Computed values

LuLiO2 in I41/amd, ion: Li, by: vacancy, directions: 1
functional: a learned potential (on structures that it relaxed and DFT didn't)
Li vacancy migration barrier along the lowest-energy path (machine-learning potential): 0.61 eV